Calculated properties

Si52N56H16 supercell representing Si-rich amorphous SiN:H with 13 at% H, reaction Si-H + NH3 → Si-NH2 + H2 of one molecule with one Si-H bond, at one 1.49 Å bond picked for a low product, with the attacked Si bonded to 1 H, 2 N and 1 Si, and the leaving H to 1 Si / r2SCAN+rVV10 (remark: barely checked against measurements; the glass is a bond-switching model; probably about 0.2 eV too low, to judge by coupled cluster on molecules) / E(TS) − E(free molecule) − E(empty glass) 0.71 eV / reaction barrier measured from the molecule's most stable state beside the bond 1.19 eV
GeSe with an amorphous structure, reaction Ge-Se + H2 → Ge-H + H-Se of one molecule with one Ge-Se bond, arithmetic mean across 3 typical bonds / PBE0-D3(BJ) on r2SCAN+rVV10 geometries (remark: barely checked against measurements; a learned potential made the glass; probably about 0.2 eV too low, to judge by coupled cluster on molecules; many such bonds gave no path; at some sites the attacked bond doesn't fully break; at some sites it includes a lasting rearrangement of the glass) / E(TS) − E(free molecule) − E(empty glass) 1.87 eV